HSE06 gives ordered Ba₀.₅Sr₀.₅ZnF₄ (I4̄) a calculated least direct gap of 7.43 eV and a calculated band gap with spin-orbit coupling of 7.42 eV.
HSE06 gives K2Sm2PaSe6 (C2/m) (remark: 4f levels left out) a calculated least direct gap of 2.03 eV.
HSE06 predicts that C₁₀H₁₄N₄O₂ (Cc) has a calculated least direct gap of 4.74 eV and a calculated band gap with spin-orbit coupling of 4.74 eV.
HSE06 gives C₁₄H₂₀N₂O₃S (P1̄) a calculated least direct gap of 4.10 eV and a calculated band gap with spin-orbit coupling of 4.09 eV.
HSE06 predicts that Rb₂KCoF₆ (C2/m) has a calculated least direct gap of 4.20 eV.
r2SCAN predicts that RbLiMg(BH₄)₄ (Aea2) has a calculated least direct gap of 7.02 eV.
HSE06 gives C₃₆H₂₆N₈ (P1̄) a calculated least direct gap of 2.78 eV and a calculated band gap with spin-orbit coupling of 2.52 eV.
HSE06 predicts that Na6Mn3Cl14 (P3) has a calculated least direct gap of 1.84 eV.